Simulation summary

At the hybrid DFT (HSE06) level, interstitial O in GaAl7N8 in Cm (an ordered alloy) (remark: a lower state may be missing; this method missed its lab check) shows a highest stable charge state of 1 e and a lowest value of q among the stable charge states of -2 e.
According to r2SCAN with HSE06 band edges, Ru in an interstitial position in beta-MoSi2 in P6222 (remark: a lower state may be missing; this method missed its lab check) has a highest stable charge state of 0.00 e and a lowest value of q among the stable charge states of -2 e.
At the DD-RSH-CAM level, In on Sr's site in Aurivillius-phase SrBi2Ta2O9 in Cmc21 (remark: this method missed its lab check) shows a highest stable charge state of 1 e and a lowest value of q among the stable charge states of -1 e.
According to hybrid DFT (HSE06), Ru in an interstitial position in HfSiO4 in I41/amd (remark: a lower state may be missing; this method missed its lab check) has a highest stable charge state of 4 e.
At the hybrid DFT (HSE06) level, In-site Zr in ZB InAs (remark: this method missed its lab check) shows a highest stable charge state of 1 e and a lowest value of q among the stable charge states of 0.00 e.
According to r2SCAN with HSE06 band edges, Ti-site Zn in tetragonal PbTiO3 (remark: a further charge may be stable) has a highest stable charge state of 0.00 e and a lowest value of q among the stable charge states of -2 e.
At the hybrid DFT (HSE06) level, H in an interstitial position in alpha-As2Te3 in C2/m (remark: a lower state may be missing; this method missed its lab check) shows a highest stable charge state of 1 e and a lowest value of q among the stable charge states of -1 e.
At the hybrid DFT (HSE06) level, Ta on Al's site in wurtzite AlN in P63mc shows a highest stable charge state of 2 e and a lowest value of q among the stable charge states of -1 e.
According to hybrid DFT (HSE06), In-site Mn in zinc-blende InP (remark: this method missed its lab check) has a highest stable charge state of 0.00 e and a lowest value of q among the stable charge states of -1 e.
According to hybrid DFT (HSE06), Pd in an interstitial position in α-GaN (remark: a lower state may be missing; a further charge may be stable; this method missed its lab check) has a highest stable charge state of 2 e and a lowest value of q among the stable charge states of 0.00 e.
According to DD-RSH-CAM, Ga-site vanadium in zinc-blende GaAs (remark: this method missed its lab check) has a highest stable charge state of 0.00 e and a lowest value of q among the stable charge states of -1 e.
At the r2SCAN+rVV10 with HSE06 band edges level, Sb-site Si in tellurantimony (Sb2Te3) (remark: this method missed its lab check) shows a highest stable charge state of 0.00 e and a lowest value of q among the stable charge states of -1 e.
According to r2SCAN with HSE06 band edges, N in an interstitial position in alpha-quartz SiO2 (remark: a lower state may be missing; a charge may not be stable; a further charge may be stable; the carriers may be the host's own) has a highest stable charge state of 3 e.
At the r2SCAN with HSE06 band edges level, O-site Cl in rhombohedral perovskite LaAlO3 (remark: a further charge may be stable; this method missed its lab check) shows a highest stable charge state of 1 e and a lowest value of q among the stable charge states of 0.00 e.
According to hybrid DFT (HSE06), Ge-site Al in quartz-type GeO2 (remark: not checked against measurements) has a highest stable charge state of 3 e and a lowest value of q among the stable charge states of -1 e.
At the hybrid DFT (HSE06) level, Ge-site I in GeSi3 in P-4m2 (an ordered alloy) (remark: a charge may not be stable; this method missed its lab check) shows a highest stable charge state of 2 e.
According to r2SCAN with HSE06 band edges, Cr in an interstitial position in c-Si (remark: a lower state may be missing; a further charge may be stable) has a highest stable charge state of 1 e and a lowest value of q among the stable charge states of 0.00 e.
At the r2SCAN with HSE06 band edges level, Al in an interstitial position in B4 ZnO (remark: a lower state may be missing; a further charge may be stable) shows a highest stable charge state of 3 e and a lowest value of q among the stable charge states of 2 e.
At the r2SCAN with HSE06 band edges level, interstitial Ag in diamond-cubic Ge in Fd-3m (remark: a lower state may be missing; this method missed its lab check) shows a highest stable charge state of 1 e and a lowest value of q among the stable charge states of 0.00 e.
At the hybrid DFT (HSE06) level, Sb on Sn's site in rutile SnO2 in P42/mnm (remark: a further charge may be stable; this method missed its lab check) shows a highest stable charge state of 1 e and a lowest value of q among the stable charge states of 0.00 e.
At the hybrid DFT (HSE06) level, C-site Zn in zinc-blende SiC (remark: a further charge may be stable) shows a highest stable charge state of 4 e.
According to hybrid DFT (HSE06), Al in an interstitial position in HfO2 in Pca21 (remark: a lower state may be missing; a further charge may be stable; this method missed its lab check) has a highest stable charge state of 3 e and a lowest value of q among the stable charge states of -1 e.
According to r2SCAN with HSE06 band edges, Li in an interstitial position in rock-salt MgO (remark: a lower state may be missing) has a highest stable charge state of 1 e and a lowest value of q among the stable charge states of 0.00 e.
At the r2SCAN+rVV10 with HSE06 band edges level, vanadium (V, which isn't a vacancy) on W's site in 2H-WSe2 in P63/mmc (remark: this method missed its lab check) shows a highest stable charge state of 0.00 e and a lowest value of q among the stable charge states of -1 e.
According to r2SCAN with HSE06 band edges, O in an interstitial position in hawleyite (CdS) (remark: a lower state may be missing) has a highest stable charge state of 1 e.
At the dielectric-dependent range-separated hybrid r2SCAN level, (Cr_WV_S) pair in suspended monolayer 2H-WS2 shows a most positive stable charge state of 1 e and a smallest stable q (signed) of -1 e.
At the hybrid DFT (HSE06) level, Zr-site vanadium in ZrO2 in P42/nmc (remark: this method missed its lab check) shows a highest stable charge state of 1 e.
According to DD-RSH-CAM, interstitial N in ceria (CeO2) in Fm-3m (remark: a lower state may be missing; a further charge may be stable; this method missed its lab check) has a highest stable charge state of 3 e.
At the DD-RSH-CAM level, Ta in an interstitial position in monoclinic As2Se3 in P21/c (remark: a lower state may be missing; a further charge may be stable; this method missed its lab check) shows a highest stable charge state of 4 e.
According to r2SCAN with HSE06 band edges, Nb on Si's site in zinc-blende GeSi in F-43m (remark: a charge may not be stable) has a highest stable charge state of 1 e.
At the hybrid DFT (HSE06) level, Ga-site Ag in alpha-Ga2O3 in R-3c shows a highest stable charge state of 2 e and a lowest value of q among the stable charge states of -2 e.
According to r2SCAN with HSE06 band edges, Al-site Ta in InAl7N8 in Cm (an ordered alloy, on the 4b site with 4 N neighbours at a mean 1.90 Å) has a highest stable charge state of 2 e and a lowest value of q among the stable charge states of 0.00 e.